Simulation summary

At the PBEsol+DMFT level, the Mn-Co-Cu-Al compound Mn4Co5Cu3Al4 (P-43m) shows a maximum PM-phase persistent d-shell moment of 3.234 Bohr magnetons and a maximum equal-time d-shell moment of 3.447 Bohr magnetons.